Calculated properties

With DFT (r2SCAN), we obtain for Li₂Hg₂PSb (R3m, no. 160) (-1.5% uniaxial strain along [1-100]) (remark: without LO-TO splitting) a highest-frequency Γ mode without LO–TO splitting of 295 1/cm.
With PET-OMAD-S (machine-learned potential), we obtain for Si2GeGa (Cm) (remark: doubtful: it relaxed to a cell whose proportions differ from the given one's by over 8%; without LO-TO splitting) a highest-frequency Γ mode without LO–TO splitting of 403 1/cm.
Calculations on Ru₇Pd (Im3̄m, no. 229) with hybrid DFT (HSE06) (remark: without LO-TO splitting) yield a highest-frequency Γ mode without LO–TO splitting of 246 1/cm.
Calculations on YZrB4 (P6/mmm) with HSE12 (remark: without LO-TO splitting) yield a highest-frequency Γ mode without LO–TO splitting of 775 1/cm.
With PET-OMat-S (machine-learned potential), we obtain for B19 TiAu martensite (remark: without LO-TO splitting) a highest-frequency Γ mode without LO–TO splitting of 196 1/cm.
With DFT (r2SCAN), we obtain for CdHgZn2Se4 (P3m1) (+2.25% shear strain between [11-20] and [1-100]) (remark: without LO-TO splitting) a highest-frequency Γ mode without LO–TO splitting of 226 1/cm.
Calculations on Na₂SrPbCl₆ (R3, no. 146) with DFT (PBEsol) (remark: without LO-TO splitting) yield a highest-frequency Γ mode without LO–TO splitting of 221 1/cm.
With DFT (r2SCAN), we obtain for Ga₄N₃As (P3m1, no. 156) (remark: without LO-TO splitting) a highest-frequency Γ mode without LO–TO splitting of 648 1/cm.
Calculations on InSnSb (F4̄3m, no. 216) (on the lattice of InSnBi) with DFT (PBEsol) (remark: doubtful; without LO-TO splitting) yield a highest-frequency Γ mode without LO–TO splitting of 82 1/cm.
Calculations on HfZrS₃Se (Pm, no. 6) (+2% uniaxial strain along [001]) with HSE06+D3 (remark: without LO-TO splitting) yield a highest-frequency Γ mode without LO–TO splitting of 322 1/cm.
Calculations on Sr2SeI2 (P-3m1) (on the lattice of Sr2TeI2) with DFT (LDA) (remark: without LO-TO splitting) yield a highest-frequency Γ mode without LO–TO splitting of 155 1/cm.
Calculations on AgHfZn₄ (P6/mmm, no. 191) with DFT (PBEsol) (remark: without LO-TO splitting) yield a highest-frequency Γ mode without LO–TO splitting of 230 1/cm.
Calculations on Pb5Se4Te (R-3m) (-2% biaxial strain in the (0001) plane) with DFT (r2SCAN) (remark: without LO-TO splitting) yield a highest-frequency Γ mode without LO–TO splitting of 153 1/cm.
With optPBE-vdW, we obtain for Cd3ZnSe4 (I-42m) (remark: without LO-TO splitting) a highest-frequency Γ mode without LO–TO splitting of 191 1/cm.
Calculations on SrCo₂In₂ (I4/mmm, no. 139) with SevenNet-0 (machine-learned potential) (remark: without LO-TO splitting) yield a highest-frequency Γ mode without LO–TO splitting of 200 1/cm.
Calculations on TiTa₄ (R3̄m, no. 166) (-3.6% biaxial strain in the (0001) plane) with DFT (r2SCAN) (remark: without LO-TO splitting) yield a highest-frequency Γ mode without LO–TO splitting of 197 1/cm.
With DFT (r2SCAN), we obtain for spinel MgIn2O4 (Fd-3m) (remark: without LO-TO splitting) a highest-frequency Γ mode without LO–TO splitting of 596 1/cm.
With DFT (PBEsol), we obtain for GaPOS₃ (P1, no. 1) (+2.4% uniaxial strain along [001], other dimensions held) (remark: without LO-TO splitting) a highest-frequency Γ mode without LO–TO splitting of 952 1/cm.
Calculations on BaPd₅ (P6/mmm, no. 191) with DFT (PBEsol) (remark: without LO-TO splitting) yield a highest-frequency Γ mode without LO–TO splitting of 233 1/cm.
With DFT (PBEsol), we obtain for MgNiCuZn (F-43m) (at 10 GPa) (remark: without LO-TO splitting) a highest-frequency Γ mode without LO–TO splitting of 349 1/cm.
With MACE-MPA-0 (machine-learned potential), we obtain for Ga2Al5As2Sb5 (R3m) (remark: without LO-TO splitting) a highest-frequency Γ mode without LO–TO splitting of 323 1/cm.
With DFT (PBEsol), we obtain for Ta₅Cr (C2/m, no. 12) (-2% uniaxial strain along [001]) (remark: without LO-TO splitting) a highest-frequency Γ mode without LO–TO splitting of 238 1/cm.
With DFT (PBEsol), we obtain for Ca2CdO3 (Immm) (remark: without LO-TO splitting) a highest-frequency Γ mode without LO–TO splitting of 722 1/cm.
Calculations on HfNb₃C₄ (Pm3̄m, no. 221) with hybrid DFT (HSE06) (remark: without LO-TO splitting) yield a highest-frequency Γ mode without LO–TO splitting of 663 1/cm.